Simulation summary

At the PBEsol level, TaNbAsP [Cm] shows a ΔHf of -0.9 eV/atom.
According to LDA, B8FeW3 [P3m1, trigonal] (remark: doubtful: it includes the strain energy of another functional's geometry) has a ΔHf of -0.3 eV/atom.
According to PBEsol, GeMn2O4 [Fd-3m, cubic] (remark: not the ground state; doubtful: it includes the strain energy of another functional's geometry) has a ΔHf of -1.5 eV/atom.
According to LDA, Cs2Mn3N2Se [P6/mmm, hexagonal] (remark: not the ground state; doubtful: it includes the strain energy of another functional's geometry) has a ΔHf of 0.3 eV/atom.